Computed values

Crystal, Case, Functional, Remark, Result
an O vacancy near the interface of amorphous HfO2 on amorphous Al2O3, "0.5 Å into the amorphous Al2O3 from interface 2, at a site bonded to 2 Al + 1 Hf", TASK, one site in one model; a nearby site is lower; a lower state of another sort isn't counted; not converged with the cell's size; a lower structure may be missing; the same calculation in HSE06 missed its lab check, transition level above valence band of amorphous HfO2 (+2/0) 2.59 eV
H interstitial near the amorphous HfO2/amorphous SiO2 interface, "4.0 Å into the amorphous HfO2 from interface 2, bonded to 1 O at charge +1, bonded to 3 Hf at charge -1", HSE06 hybrid DFT, "one site in one model; a metastable level; the H stays a proton, with its electrons on the stack's own atoms; not converged with the cell's size; its depth differs with its charge; this method missed its lab check", transition level above valence band of amorphous HfO2 (0/-1) 3.01 eV; transition level below conduction band of amorphous HfO2 (0/-1) 2.54 eV; transition level above valence band of amorphous SiO2 (0/-1) 3.55 eV; transition level below conduction band of amorphous SiO2 (0/-1) 3.93 eV